Pt at the coincidence interface of Mo(110) with TiN(001), one solute atom per 0.84 nm², matched at 12:10 surface cells, rotated by 26.2°, TiN strained by -1.9% and -4.1%
functional: r²SCAN
remark: not checked against measurements; an idealized interface, with no sites tried inside the TiN; the fracture surfaces are metastable
free-surface segregation energy, solute on the TiN fracture surface, referenced to a substitutional site in bulk molybdenum (negative if bound): 1.30 eV